DFT results

compound & system & functional & Co-N distance in the transition state (breaking bond) [Å] & magnitude of the transition state's imaginary frequency (rigid slab) [cm-1] & net Bader charge on the adsorbate in the transition state [e] & zero-point correction to the forward barrier [eV] \\
\hline
reaction Co(iPr-amd)* → Co* + iPr-amd* on Co/Si-terminated CoSi2(110) & iPr-amd: N,N'-diisopropylacetamidinate & rev-vdW-DF2 & 2.32 & 25 & -0.82 & -0.04 \\